Computed values

* monoclinic SrCaC₄N₄S₄ (C2): DFT-HSE06 calculated E_gap 4.81 eV
* trigonal K₃ClBr₂ (P-3m1), at 1 GPa: DD-RSH-CAM calculated E_gap 8.07 eV
* hexagonal ordered Mg₀.₇₅Cd₀.₂₅O (P-6m2): rSCAN calculated E_gap 2.07 eV
* orthorhombic TaIr (Pnma): DFT-HSE06 calculated E_gap 0.00 eV
* K2CdZnF6 (Fm-3m): evGW0@r2SCAN calculated E_gap 7.54 eV
* tetragonal CaSc₂Pt₃ (P4/mmm): DFT-HSE06 calculated E_gap 0.00 eV
* Sc2SiGe (Amm2), +3.38% shear strain between [010] and [001]: DFT-r2SCAN calculated E_gap 0.00 eV
* monoclinic AgAuCl₄ (C2/c): PBEsol+D3(BJ) calculated E_gap 0.54 eV
* HgZnS2 (Pna21), -1% biaxial strain in the (001) plane: DFT-HSE06 calculated E_gap 1.71 eV
* tetragonal Ag₂HgSnS₄ (I-42m): DFT-HSE06 calculated E_gap 1.01 eV; vs experiment: Ag2HgSnS4 (wurtzite-stannite, Pmn21): band gap = 1.32 eV
* tetragonal GaAl₂Sb₃ (I-4m2), at 1 GPa: DFT-PBEsol calculated E_gap 0.73 eV
* tetragonal FeCd₂Ag (P4/mmm), +1% biaxial strain in the (001) plane: r2SCAN-L calculated E_gap 0.00 eV